{"compound": "Cu2Ba3O5", "space_group": "Immm", "method": "CHGNet 0.3.0 (machine-learned potential)", "lowest zone-center optical phonon frequency (negative if imaginary) [cm^-1]": 39.94}
{"compound": "TaZrAg", "space_group": "Cmme", "method": "r2SCAN meta-GGA", "longitudinal sound velocity vl (polycrystalline) [km/s]": 3.763, "transverse wave speed cT in a polycrystalline solid [km/s]": 1.540, "ΘD (elastic) [K]": 193.5}
{"compound": "Sc3InY2O6", "space_group": "C2/m", "method": "r2SCAN meta-GGA", "average DOS within approximately ±0.4 eV of the Fermi level [states/eV per atom]": 0.320, "max. Γ phonon freq. (computed cell) [cm^-1]": 634.1, "alloy formation enthalpy from the R-3m parent compounds YScO2 and InScO2 [meV/atom]": 23.48}
{"compound": "AlSc2La2N5", "space_group": "R3m", "method": "PET-OMat-S (machine-learned potential)", "average volume per atom [A^3/atom]": 13.5}
{"compound": "La4O", "space_group": "Pm-3m", "system": "-2.4% biaxial strain in the (110) plane", "method": "DFT (PBEsol)", "remark": "without LO-TO splitting", "maximum zone-center phonon frequency (no LO-TO splitting) [cm^-1]": 327}
{"compound": "H2HgNCl", "space_group": "Pmma", "system": "+0.5% uniaxial strain along [010]", "method": "MACE-MPA-0+D3(BJ) (machine-learned potential)", "remark": "without LO-TO splitting", "maximum zone-center phonon frequency (no LO-TO splitting) [cm^-1]": 3229}
{"compound": "InEr2La", "space_group": "P4/mmm", "method": "MACE-MPA-0 (machine-learned potential)", "remark": "without LO-TO splitting", "maximum zone-center phonon frequency (no LO-TO splitting) [cm^-1]": 123}
{"compound": "BaGeP2Se8", "space_group": "C2/m", "method": "DFT (PBEsol)", "ρ [g/cm³]": 5.051, "avg. NN distance rNN [angstrom]": 2.371, "a [angstrom]": 10.50, "length of lattice vector b [angstrom]": 6.837, "c-axis lattice parameter [angstrom]": 9.110, "conventional unit-cell parameter β [deg]": 114.7}
{"compound": "Zn4SnSiO8", "space_group": "I-4", "method": "SevenNet-0 (machine-learned potential)", "GH [GPa]": 31.12, "Young's modulus (Voigt–Reuss–Hill average) [GPa]": 85.39, "max. Γ phonon freq. (computed cell) [cm^-1]": 821.4, "Poisson's ratio (Voigt–Reuss–Hill average)": 0.372, "longitudinal sound velocity vl (polycrystalline) [km/s]": 5.572, "transverse wave speed cT in a polycrystalline solid [km/s]": 2.515}
{"compound": "Ga2PBi", "space_group": "I-42d", "method": "r2SCAN meta-GGA", "remark": "doubtful: the gap is so narrow that the bands may be crossed or inverted", "computed energy band gap [eV]": 0.14}
{"compound": "CuRuNb2", "space_group": "Cmmm", "method": "LDA (VWN)+SOC", "average DOS within approximately ±0.2 eV of the Fermi level [states/eV per atom]": 0.852, "average Fermi velocity [10⁵ m/s]": 4.404}
{"compound": "Mo3V", "space_group": "Fm-3m", "system": "on the lattice of NbMo3", "method": "r²SCAN+rVV10", "average DOS within approximately ±0.2 eV of the Fermi level [states/eV per atom]": 0.534, "average Fermi velocity [10⁵ m/s]": 6.398}